We ran RPBE on diffusion of the pair of substitutional P and a vacancy on Si sites along the coincidence interface of C54 TiSi2(001) with Si-terminated 3C-SiC(111) (surface meshes matched 3:7, azimuthal rotation 10.7°, epitaxial strains in SiC of 1.6% and 1%, Miller indices for a < b < c) (remark: the same calculation in r2SCAN missed its lab check; an idealized interface) and found that its segregation energy relative to the same defect in bulk TiSi2 (negative = favourable) is -1.97 eV.
When SiH3N(CH3)2* dissociation into SiH2N(CH3)2* and H* on Si-terminated CoSi2(111) with 9.0 preadsorbed Cl atoms per nm² (slab area 1.12 × 10⁻¹⁴ cm² per cell) is calculated with harmonic transition-state theory on r2SCAN+rVV10//rev-vdW-DF2 (remark: the same calculation in rev-vdW-DF2 missed its lab check on clean surfaces' barriers; the surface itself rearranges; the layer rearranges into a higher form than its reference, and a lower one may exist; may include a further rebuilding of the surface; may be too fast, as any rise to the separated fragments isn't counted), the log10 of the forward rate coefficient in s⁻¹ at 200 °C is -4.7, the log10 of the forward rate coefficient in s⁻¹ at 300 °C is -1.9, the log10 of the forward rate coefficient in s⁻¹ at 400 °C is 0.1 and the log₁₀ of the reaction probability per gas-surface collision at 300 °C, without blocking by the layer is -14.6.
We ran ωB97M-V/SMD//B3LYP-D4 with no outer waters on [Nb(O2)3(H2O)2]⁻ dissolved in water (roughly dodecahedral, singlet, ligand bound by 6 O; ligand, in any protonation state: peroxide) and found that its minimum ligand O–Nb bond order (Wiberg) is 0.65, its maximum Nb–O_ligand Wiberg bond order is 0.71, its minimum niobium–water Wiberg bond index is 0.23 and its greatest Nb–Ow Wiberg index among the water ligands is 0.29.
We ran r2SCAN ΔSCF on a Hf atom (bonded to 8 O at 2.01 to 2.36 Å; bonded to the added O; 3.1 Å into the monoclinic HfO2(010) from the electrode's outer plane) at interstitial O (1.3 Å outside the electrode's outer plane) in a stack of W(110)/m-HfO2(010)/W(110) (+5.6 O/nm²) (remark: atoms' shifts narrowly missed their lab check; one small model of the interface; a final state screened by an electron from the metal, up to 1 eV under the poorly screened one; the oxide's binding energies are probably too high) and found that its Hf 4f BE shift vs. HfF4(g) (solid from EF, gas from E_vac) is -8.36 eV.
We ran rev-vdW-DF2 on the reaction SiHCl3* → SiCl3* + H* on Si-terminated PtSi(011) (axes b < a < c) precovered with 15.8 Si per nm² (1.58 nm² cell) (remark: the saddle has no imaginary mode on a rigid slab; the search may have missed a lower arrangement of the layer) and found that its Si–H distance in the transition state, breaking bond is 1.64 Å, its Q_ads^TS (Bader, net) is -0.47 e and its zero-point energy correction to the forward activation energy is -0.07 eV.
We ran r2SCAN on the Cu–B complex (Cu_Ga–B_Ga) in zinc-blende gallium arsenide (F-43m, No. 216) (charge -1, Cs symmetry, atom: the defect's B, with 4 As as neighbours) (remark: a nearby empty level may soften the modes too much) and found that its largest wavenumber from the one-atom partial Hessian (rest of the lattice frozen) is 501 1/cm, its middle principal Einstein frequency of the atom with the rest of the lattice held fixed is 466 1/cm and its lowest vibrational wavenumber from the single-atom partial Hessian (all other atoms frozen) is 460 1/cm.
When isolated Ag(ads) on biaxially strained Cu(100) (ε = −1.5%, compressive) is calculated with r2SCAN+rVV10 (remark: not checked against measurements), the Ed (hopping, easiest direction) is 0.406 eV.
We ran r2SCAN on an O atom (bonded to 2 In and 1 Ga; 3.87 Å from the defect) (the lower in shift of 2 such) at interstitial H (charge +1; as a hydroxyl; nearest metals In at 2.5 Å, In at 2.6 Å, In at 2.7 Å, In at 2.7 Å and Ga at 3.2 Å) in indium gallium oxide (amorphous, 2 In per 1 Ga) (remark: not checked against measurements; a learned potential made the glass; without the cell's charged background, about 0.2 eV higher per unit of positive charge; with the core hole its sign may differ) and found that its initial-state O 1s core-level binding energy shift relative to the O average in the defect-free film is 0.14 eV and its O 1s binding energy shift without final-state effects, relative to the same atom in the absence of the defect is 0.07 eV.
We ran r2SCAN with half a core hole on the mean spectrum of 8 random O atoms in amorphous Ga2O3 (defect-free, quenched sample 6, 1 eV broadening, energy scale calibrated to ZnO's measured peak) (remark: not checked against measurements; a learned potential made the glass) and found that its cross section at the 1st of 2 maxima in the O K-edge NEXAFS spectrum is 0.98 Mb and its σ_peak (O K-edge, 2nd of 2 peaks) is 1.07 Mb.
When a Zn atom (bonded to 4 O; 4.00 Å from the defect) at an O vacancy holding two H (charge 0; as two H on metals; the missing O was bonded to 2 Ga and 1 Zn; nearest metals Zn at 1.7 Å, Ga at 2.3 Å, Ga at 2.3 Å, Zn at 3.4 Å and Ga at 3.4 Å) in amorphous Ga-Zn oxide (Ga:Zn = 1:2) is calculated with HSE06 on r2SCAN geometries (remark: such values missed their lab check; a learned potential made the glass), the zinc-67 quadrupolar coupling C_Q is 31.6 MHz.
When the O atom (of those within 4 Å) whose 1s level changes most at an O vacancy holding one H (charge +1) in gallium zinc oxide (amorphous, 1 Ga per 5 Zn) is calculated with HSE06 ΔSCF on r2SCAN geometries (remark: not checked against measurements; a learned potential made the glass; without the cell's charged background, about 0.2 eV higher per unit of positive charge; some sites include a lasting rearrangement of the glass), the O 1s ⟨ΔEb⟩ over the 3 sites with bonds to 4 Zn (zero at the mean O binding energy of the film without defects) is 0.32 eV.
When the reaction AsH3(g) + Cl* → AsH2* + HCl(g) (exchange with a surface group; the molecule's H atom bonds to the surface group's Cl atom, and the rest of the molecule stays on the surface) at a surface In atom at the trench's edge on β2(2×4) InAs (001) slab with an otherwise bare surface (co-adsorbed H on an adjacent As, slab supercell with 2.96 nm² surface area per side) is calculated with r2SCAN+rVV10 (remark: not checked against measurements), the adsorption energy of the reactant before it reacts (negative values mean binding) is -0.66 eV, the reaction energy with both reactants and products at infinite separation is 0.44 eV, the energy of reaction from isolated reactants to adsorbed products, before any product desorbs is -0.04 eV and the E_des of the gaseous product is 0.48 eV.
When CO-precovered Ru(10-15) (8.9 CO per nm²) with adsorbed CHOH (slab area 1.35 × 10⁻¹⁴ cm² per cell) is calculated with rev-vdW-DF2 (remark: this method missed its lab check on clean surfaces; the search may have missed a lower arrangement of the layer), the formation energy w.r.t. CH4(g) + H2O(g) + H2(g) is 1.27 eV and the adsorption energy relative to that on the clean surface (positive = destabilized) is 0.42 eV.
When Sc on Ga's site next to interstitial N in wurtzite GaN (P63mc) (charge +2, spin 1/2, about Cs symmetry, nucleus: Ga with 3 N at 1.87 Å, 2.56 Å from the atom with the most spin) is calculated with HSE06 (remark: the isotropic part lacks core polarization), the Fermi contact term for ⁶⁹Ga is 4.98 MHz and the ⁶⁹Ga anisotropic hyperfine parameter b (A∥ = a + 2b) is 0.32 MHz.
We ran r2SCAN-D4//ωB97X-D3(BJ) on the gas-phase dissociative ionization e⁻ + Pt(C2Me2)(CO)2 → Pt(CO)2 + MeC≡CMe⁺ + 2 e⁻ (C2Me2: 2-butyne) (remark: not checked against measurements) and found that its 0 K thermochemical limit for the reaction is 10.44 eV.
We ran r2SCAN on an O atom (bonded to 3 In; 2.77 Å from the defect) at interstitial H (charge -1; as a hydroxyl; nearest metals In at 2.5 Å, In at 2.7 Å, In at 2.9 Å, In at 2.9 Å and In at 3.1 Å) in amorphous In2O3 (remark: such values missed their lab check; a learned potential made the glass; the structure isn't a minimum in HSE06; it may ionize in a larger cell; metals trap two of the electrons, and in HSE06 such forms are almost never as stable as charge +1) and found that its C_Q(¹⁷O) is 5.34 MHz and its electric field gradient asymmetry parameter is 0.23.
When the reaction SiH2Cl2(g) + H* → SiH2Cl* + HCl(g) (exchange with a surface group; the molecule's Si atom gives one of its own H atoms to the leaving group, and takes the surface's) at a surface Si atom on H-capped 4H-SiC(11-20) (simulation box cross-sectional area: 1.07 nm2) is calculated with r2SCAN+rVV10, the change in zero-point energy from the adsorbed initial state to the transition state is -0.11 eV, the zero-point energy correction to the transition-state energy relative to the separated reactants is -0.10 eV, the zero-point energy correction to the adsorption energy before reaction is 0.01 eV and the ZPE correction to the reaction energy from separated reactants to separated products is -0.07 eV.
We ran r2SCAN on an O atom (bonded to 1 In, 2 Ga and 1 Zn; 3.07 Å from the defect) at an O vacancy holding one H (charge -1; as H on metal; the missing O was bonded to 3 Ga; nearest metals Ga at 1.7 Å, Ga at 2.0 Å, Ga at 2.2 Å, Ga at 3.0 Å and Zn at 3.3 Å) in a-InGaZnO4 cooled at a rate of 3 × 10¹² K/s (remark: not checked against measurements; a learned potential made the glass; metals trap two of the electrons, and in HSE06 such forms are almost never as stable as charge +1; without the cell's charged background, about 0.2 eV higher per unit of positive charge; with the core hole its sign may differ) and found that its initial-state O 1s core-level binding energy shift relative to the O average in the defect-free film is 0.28 eV and its O 1s binding energy shift without final-state effects, relative to the same atom in the absence of the defect is -0.11 eV.
When the etch step (*NH)SiF3 + HF(g) → *NH2 + SiF4(g) (HF breaking the last Si-N back bond) on SiO2(101) surface in the α-cristobalite phase with a silanol number of 4.9 OH/nm² (single silanols) (simulation box with 1.63 nm² in-plane area) is calculated with r2SCAN+rVV10 (remark: the reference surface relaxed to a lower form), the change in supercell dipole along the outward surface normal, from the pre-reaction surface to the post-reaction surface free of gaseous products is 0.23 e Å.
We ran HSE06 on r2SCAN geometries on an O atom (bonded to 3 In; to 4 In without the defect; 2.88 Å from the defect) at an O vacancy holding two H (charge 0; as two H on metals; the missing O was bonded to 2 In and 1 Zn; nearest metals Zn at 2.0 Å, In at 2.2 Å, In at 2.5 Å, Zn at 2.7 Å and In at 3.5 Å) in indium zinc oxide (amorphous, 5 In per 1 Zn) (remark: such values missed their lab check; a learned potential made the glass; includes a lasting rearrangement of the glass) and found that its C_Q(¹⁷O) is 3.22 MHz.
When an extra Al atom in amorphous sp²-bonded BN (charge +1, mean over cells) is calculated with PBEsol on r2SCAN geometries (remark: not checked against measurements; the glass is a bond-switching model; may be too low, as a lower state was found; charge or spin leaves the guest in some cells; a lower path may be missing), the migration energy barrier to a distance of 10 Å, referenced to the lowest site is 4.06 eV.
When a C atom (bonded to 3 H and Si; one of 2 alike) of intact adsorbed SiMe2(NMe2)2 on pristine Al(111) (surface coverage 0.91 nm⁻²) is calculated with r2SCAN ΔSCF on r2SCAN+rVV10 geometries (remark: its lab check passed, but had no case like this; the hole is probably overscreened in this small cell), the C 1s binding energy (referenced to the Fermi level, calibrated to one measured line) is 285.06 eV.
When the Ta–N complex (Ta_Hf–N_O) in monoclinic hafnium oxide (at the O site with 3 Hf neighbors (average distance 2.08 Å), spin moment 1 μB in the +3 charge state and 0 μB in the +2 charge state, with the +3 charge state in a metastable structure) is calculated with HISS (remark: one charge is never the lowest (negative U); the pair isn't bound at some charges), the configuration-coordinate difference ΔQ between the q = +3 and q = +2 equilibrium geometries is 2.77 amu^½ Å and the largest single-atom relaxation between charge states +3 and +2 is 0.16 Å.
When diffusion of the pair of substitutional S and a vacancy on Ni sites along the Σ9 (221)[1-10] symmetric tilt grain boundary in CsCl-type NiAl is calculated with RPBE (remark: not checked against measurements), the segregation energy relative to the same defect in bulk NiAl (negative = favourable) is -1.20 eV.